Calculated properties

r2SCAN meta-GGA gives a neutral carbon vacancy in SnSi₃CGe₃ (Pmm2) (32-atom supercell, referenced to the pure elements) a formation energy of 0.66 eV.
r2SCAN meta-GGA predicts that neutral hydrogen in an interstitial position in Ti₆BP₂ (P6̄2m) (27-atom supercell, referenced to the pure elements) has a formation energy of -0.16 eV.